Formula; Case; Functional; Remark; Result
hydrogen-passivated (2×1) reconstruction of the silicon (001) surface, outside the reaction site; reaction SiH3Cl(g) → SiH3* + Cl* (dissociative adsorption) at the two atoms of one dimer (bare Ge and bare Ge), in-plane supercell area 2.36 nm²; transition-state theory on rev-vdW-DF2//r2SCAN+rVV10; r2SCAN+rVV10 missed its lab check on barriers; "log k (base 10, s⁻¹) referenced to the adsorbed state, T = 800 °C 9.8; log k (base 10, s⁻¹) referenced to the adsorbed state, T = 1000 °C 10.1"
bare Cu(111) versus methylated amorphous SiO2 (a model of SiOCH), with 2.8 Si-CH3 and 1.4 OH per nm²; "initial uptake of RuO4 after the inhibitor pivalic acid (100 Pa; a full layer wherever it stays), precursor supplied at 10 Pa"; transition-state theory on optB88-vdW//r2SCAN+rVV10 (no better than guessing on published processes); "r2SCAN+rVV10 missed its lab check on sticking probabilities; first steps on ideal surfaces, not a film's selectivity; one patch of a glass that a learned potential made; the slab may have a lower form; this approach missed its lab check on selectivity; uptake on Cu(111) is rough; uptake on SiOCH may be too low"; "log10[uptake rate on Cu(111) / uptake rate on SiOCH] at 150 °C 10.5; log10[uptake rate on Cu(111) / uptake rate on SiOCH] at 250 °C 9.3; log10[uptake rate on Cu(111) / uptake rate on SiOCH] at 350 °C 8.8"